First-principles data

1. MgHfF6 (#163): SevenNet-0 (machine-learned potential) elastic stiffness constant C44 44.81 GPa, VRH Poisson's ratio 0.112, polycrystalline longitudinal sound velocity 4.097 km s⁻¹, transverse sound velocity vt of the polycrystalline aggregate 2.708 km s⁻¹, Debye temperature ΘD from the average sound velocity 362.4 K
2. B20 RuGe: DFT-PBEsol polycrystalline longitudinal sound velocity 5.535 km s⁻¹, transverse sound velocity vt of the polycrystalline aggregate 2.917 km s⁻¹, Debye temperature ΘD from the average sound velocity 402.0 K
3. NbCo2Sb (#225): DFT-r2SCAN reflectivity at 589 nm 53.82 %, refractive index at 589 nm 5.559, absorption index k at 589 nm 2.266, refractive index at 193 nm 2.135, absorption index k at 193 nm 2.311
4. NiAg4Cu3 (#12): DFT-r2SCAN ΔEf 0.18 eV/atom
5. YScPt2 (#123): PET-OMAD-S (machine-learned potential) Voigt–Reuss–Hill shear modulus 40.05 GPa, isotropic Young's modulus in the Voigt–Reuss–Hill (VRH) scheme 108.4 GPa, elastic stiffness constant C11 160.6 GPa, elastic stiffness constant C12 99.34 GPa, elastic stiffness constant C13 102.8 GPa, elastic stiffness constant C33 181.6 GPa
6. Ta5VRhNi (Pmm2): DFT-HSE06 calculated electronic band gap 0.00 eV
7. Hg2Zn3Se2STe2 (#1), P1-ordered, unlike-pair fraction 59%: DFT-r2SCAN (remark: doubtful: it includes the strain energy of another functional's geometry) relative energy vs. the Cm ordering with 46% heteroatomic pairs 1.483 meV per atom
8. Ni3Ga (#139): DFT-r2SCAN average volume per atom 11.1 Å³ per atom